Computed values

crystal; symmetry; method; result
NiS2; P21/c; r²SCAN+rVV10; "computed Eg (1L) 1.09 eV; computed monolayer direct band gap 1.45 eV"
CaHPO3·H2O; P2_1/c; DFT-HSE06; computed Eg (1L) 7.58 eV
BiO(NO3); Pcca; DFT-HSE06; computed Eg (1L) 4.29 eV
PdPt2Se6; P-31m; DFT-HSE06; computed Eg (1L) 1.56 eV
LaPuO2I2; P4mm; DFT-HSE06; computed Eg (1L) 2.97 eV
ZrW2O8; P-3m1; r²SCAN+rVV10; "computed Eg (1L) 4.12 eV; computed monolayer direct band gap 4.21 eV; computed monolayer band gap with spin-orbit coupling 4.03 eV"
CsK2O; P-1; r²SCAN+rVV10; computed Eg (1L) 0.00 eV
Cs2Sn(NH2)6; P-3; DFT-HSE06; computed Eg (1L) 3.68 eV
Sr6RhIr; Amm2; r²SCAN+rVV10; computed Eg (1L) 0.00 eV
InGeS3; P-31m; DFT-HSE06; computed Eg (1L) 2.67 eV
Sc2Se3; R-3m; r²SCAN+rVV10; "computed Eg (1L) 1.78 eV; computed monolayer direct band gap 2.28 eV"
Pb2MnBr6; C2/m; r²SCAN+U+rVV10; "computed Eg (1L) 3.40 eV; computed minimum spin-conserving direct band gap of the monolayer 3.59 eV; computed monolayer band gap with spin-orbit coupling 2.88 eV"
SrMn3Br8; R-3m; DFT-HSE06; computed Eg (1L) 4.48 eV
PaOSeCl; R3m; DFT-HSE06; computed Eg (1L) 2.18 eV
Ge2VBr6; C2/m; DFT-HSE06; computed Eg (1L) 2.91 eV
Bi3As; R3m; r²SCAN+rVV10; "computed Eg (1L) 0.07 eV; computed monolayer direct band gap 0.16 eV; computed monolayer band gap with spin-orbit coupling 0.00 eV"
Ba2Rh; C2/m; r²SCAN+rVV10; computed Eg (1L) 0.00 eV
Na2Se·5H2O; Cmcm; DFT-HSE06; computed Eg (1L) 2.96 eV
ZrCl3; C2/m; r²SCAN+rVV10; "computed Eg (1L) 0.64 eV; computed monolayer direct band gap 0.79 eV"
Sb3O2F5; P2/c; DFT-HSE06; computed Eg (1L) 5.21 eV
LaH2I; R-3m; DFT-HSE06; computed Eg (1L) 3.04 eV
CrSAt; Pmmn; DFT-HSE06; computed Eg (1L) 1.08 eV
Sn2Sb2Te5; P-3m1; DFT-HSE06; computed Eg (1L) 0.22 eV
GdBr2F; P63/mmc; r²SCAN+rVV10; "computed Eg (1L) 3.53 eV; computed minimum spin-conserving direct band gap of the monolayer 3.58 eV"
YTaS4; C2/c; DFT-HSE06; computed Eg (1L) 2.53 eV
LiY(BH4)4; P-42m; DFT-HSE06; computed Eg (1L) 7.27 eV
GdHBr2; P63/mmc; DFT-HSE06; computed Eg (1L) 4.98 eV
SnSO4; Pnma; r²SCAN+rVV10; "computed Eg (1L) 4.87 eV; computed monolayer direct band gap 4.88 eV; computed monolayer band gap with spin-orbit coupling 4.81 eV"
KVOBr4; C2; DFT-HSE06; computed Eg (1L) 1.84 eV
ThTe2Br2; C2/m; DFT-HSE06; computed Eg (1L) 2.18 eV
InCrBr6; C2; DFT-HSE06; computed Eg (1L) 3.40 eV
GeAs; R-3m; DFT-HSE06; computed Eg (1L) 1.92 eV